First-principles data

Cu2FeSSe2 (P3m1), neutral selenium vacancy (site 2 of 4), 36-site supercell, all Δμ = 0 relative to the elemental phases / PET-OMat-S (machine-learned potential) / formation enthalpy: 0.9 eV
ordered Ge0.875Sn0.125 (P3m1), neutral germanium vacancy (site 3 of 7), 32-atom simulation cell, Ge-rich chemical potentials / PET-MAD-S 1.6 (machine-learned potential) / formation enthalpy: 1.9 eV